* Hf2NbGa (space group P4/mmm), (110) surface, 12.1 Å film: HSE06 hybrid DFT (remark: doubtful: it includes the strain energy of another functional's geometry) surface formation energy 1.9 J m-2
* Mg5HfAu6 (space group C2/m), (100) surface, 13.9 Å film: HISS (remark: doubtful: it includes the strain energy of another functional's geometry) surface formation energy 0.9 J m-2
* tetragonal Li6S2Se (101) surface (space group I4/mmm, tetragonal), film thickness 4.0 Å: r2SCAN meta-GGA (remark: doubtful: it includes the strain energy of another functional's geometry) surface formation energy 0.5 J m-2
* ZrNbSn (space group I4/mmm), (100) surface, 8.0 Å film: r2SCAN meta-GGA surface formation energy 2.1 J m-2
* tetragonal MgYSc4 (110) surface (space group P4/mmm, tetragonal), film thickness 9.4 Å: r²SCAN+D3(BJ)+SOC (remark: doubtful: it includes the strain energy of another functional's geometry) surface formation energy 1.3 J m-2
* hexagonal WCo5 (10-10) surface (space group P-62m, hexagonal), film thickness 15.1 Å: DFT (PBEsol) surface formation energy 3.3 J m-2
* tetragonal BaIn2Ir4Sn4 (001) surface (space group I-42m, tetragonal), film thickness 9.6 Å: DFT-LDA (remark: doubtful: it includes the strain energy of another functional's geometry) surface formation energy 1.6 J m-2
* orthorhombic Rb2KOCl (100) surface (space group Cmcm, orthorhombic), film thickness 8.2 Å: r²SCAN+D4 surface formation energy 0.4 J m-2
* monoclinic Sr2Ag2Ga (100) surface (space group C2/c, monoclinic), film thickness 15.0 Å: r2SCAN meta-GGA surface formation energy 0.6 J m-2
* orthorhombic In2PAs (100) surface (space group Pmn21, orthorhombic), film thickness 8.5 Å: MACE-MPA-0+D3(BJ) (machine-learned potential) surface formation energy 0.7 J m-2
* Cu2HfS2Se (space group C2/m), (001) surface, 13.3 Å film: DFT (PBEsol) surface formation energy 0.5 J m-2
* tetragonal BaFeRhP2 (100) surface (space group I-4m2, tetragonal), film thickness 5.8 Å: DFT (PBEsol) surface formation energy 1.5 J m-2
* trigonal Ti3TaAl2C2 (11-20) surface (space group P3m1, trigonal), film thickness 6.1 Å: r2SCAN meta-GGA surface formation energy 2.7 J m-2
* TiSe (space group Pnma), (110) surface, 7.5 Å film: DFT (PBEsol) surface formation energy 1.3 J m-2
* hexagonal VCoSi (11-20) surface (space group P63mc, hexagonal), film thickness 7.7 Å: optB88-vdW (remark: doubtful: it includes the strain energy of another functional's geometry) surface formation energy 2.7 J m-2
* tetragonal CoPt5Cu4 (101) surface (space group P4/mmm, tetragonal), film thickness 10.8 Å: HSE06 hybrid DFT (remark: doubtful: it includes the strain energy of another functional's geometry) surface formation energy 1.9 J m-2
* monoclinic Sc6Sb5Te (010) surface (space group C2/m, monoclinic), film thickness 18.5 Å: HSE06 hybrid DFT (remark: doubtful: it includes the strain energy of another functional's geometry) surface formation energy 1.2 J m-2
* Zr4AlC2Sb (space group P-6m2), (11-20) surface, 5.0 Å film: SOGGA (remark: doubtful: it includes the strain energy of another functional's geometry) surface formation energy 2.2 J m-2
* cubic uranium dodecaboride (UB12) (space group Fm-3m, cubic), (001) surface plane, film thickness 3.7 Å: PET-OMat-S (machine-learned potential) surface formation energy 3.3 J m-2
* Li2TlCl3 (space group Immm), (010) surface, 7.7 Å film: HSE06 hybrid DFT surface formation energy 0.1 J m-2
* Y3Ag2Al (space group P4/mmm), (110) surface, 10.1 Å film: DFT (PBEsol) surface formation energy 1.2 J m-2
* hexagonal Y2Pd6Sb3 (10-10) surface (space group P-62m, hexagonal), film thickness 13.1 Å: DFT (PBEsol) (remark: doubtful: the cells may differ in a second way, such as a distortion that only some of them made, so their differences needn't come from the stated change) surface formation energy 0.9 J m-2
* monoclinic LaVOSe2 (010) surface (space group C2/m, monoclinic), film thickness 7.8 Å: SevenNet-l3i5 (machine-learned potential) surface formation energy 0.6 J m-2
* tetragonal Hf5MnFe4 (110) surface (space group P4/mmm, tetragonal), film thickness 6.6 Å: r2SCAN meta-GGA surface formation energy 2.1 J m-2
* tetragonal Mg3Y2 (110) surface (space group P4/mmm, tetragonal), film thickness 10.5 Å: HSEsol (remark: doubtful: it includes the strain energy of another functional's geometry) surface formation energy 1.0 J m-2
* monoclinic Ca2WO5 (001) surface (space group C2, monoclinic), film thickness 10.7 Å: DFT (PBEsol) surface formation energy 0.6 J m-2
* monoclinic NaHClBr (010) surface (space group Cm, monoclinic), film thickness 4.4 Å: r2SCAN meta-GGA surface formation energy 0.1 J m-2
* tetragonal FePt2 (001) surface (space group I41/amd, tetragonal), film thickness 23.0 Å: DFT (PBEsol) surface formation energy 2.6 J m-2
* monoclinic NbPt6Ni2 (100) surface (space group C2/m, monoclinic), film thickness 16.5 Å: r2SCAN meta-GGA surface formation energy 1.9 J m-2
* monoclinic lead zirconium oxide (PbZrO3) (space group P21/c, monoclinic), (110) surface plane, film thickness 8.7 Å: r²SCAN+rVV10 surface formation energy 1.0 J m-2
* monoclinic CuGeSiP3 (010) surface (space group Cm, monoclinic), film thickness 3.7 Å: PET-OMAD-S (machine-learned potential) surface formation energy 0.8 J m-2
* tetragonal Ag2CuSnSe4 (100) surface (space group I-42m, tetragonal), film thickness 8.5 Å: r²SCAN+D3(BJ) surface formation energy 0.7 J m-2